Calculated properties

When the (010) surface of TaNbAsP (Imm2) (5.1 Å film) is calculated with PBEsol, the work function φ is 4.49 eV.

When lead incorporated on the aluminum sublattice (Pb$_{Al}$) (next to 1 Al and 3 Te) in a sheet of Al$_{2}$TeSe (1 out of 18) is calculated with PBE (remark: doubtful), the work function φ is 4.10 eV.

We ran PBE on TaZrC$_{2}$(10$\bar{1}$0) (#166) (4.7 Å thick film) and found that its work function φ is 4.19 eV.

When NiPdCoFe$_{3}$(010) (#8) (7.2 Å thick film) is calculated with PBEsol, the work function φ is 4.70 eV.

When Fe2P-type Pd$_{2}$Ge(10$\bar{1}$0) (5.8 Å thick film) is calculated with PBE, the work function φ is 4.46 eV.

We ran PBEsol on the (11-20) surface of PdAg3 (P-6m2) (7.0 Å film) and found that its work function φ is 4.46 eV.

When Ru$_{2}$Si(001) (#62) (14.8 Å thick film) is calculated with PBE, the work function φ is 4.48 eV.

When PtAs(11$\bar{2}$0) (#194) (3.9 Å thick film) is calculated with r2SCAN+rVV10, the work function φ is 4.50 eV.

When an ultrathin sheet of 4Hb-tantalum(IV) selenide (number of layers: 1) is calculated with LDA, the work function φ is 5.00 eV.

We ran PBE on a film with its surfaces parallel to the (10$\bar{1}$0) planes of WN (tungsten mononitride) (around 8 angstroms thick, outermost tungsten swapped out for tantalum) and found that its work function φ is 4.26 eV.

We ran PBEsol on a film with its surfaces parallel to the (0001) planes of VSi$_{2}$ (vanadium disilicide) (around 10 angstroms thick, outermost vanadium swapped out for niobium) (remark: doubtful) and found that its work function φ is 3.83 eV.

When the (11$\bar{2}$0) surface of HfN (hafnium mononitride) (#186) (5.2 Å thick film) is calculated with PBEsol, the work function φ is 3.09 eV. Experiment gives HfN (Fm-3m) a work function of 3.7 eV.

When a (110) film of BaMg2N2 (about 11 Å thick (on the ordered crystal's own axes), with Sr for the outermost Ba) is calculated with PBE+D3(BJ) (remark: doubtful), the work function φ is 2.95 eV.

We ran PBE on the (100) surface of C49 TiSi2 (Cmcm) (7.0 Å film) and found that its work function φ is 4.26 eV. Experimentally, TiSi2 (Fddd) has a work function of 3.95 eV.

When NbTiGe$_{4}$(110) (#22) (8.7 Å thick film) is calculated with PBE, the work function φ is 4.06 eV.

When the (001) surface of MoGe$_{2}$ (molybdenum digermanide) (#62) (4.3 Å thick film) is calculated with PBEsol, the work function φ is 4.12 eV.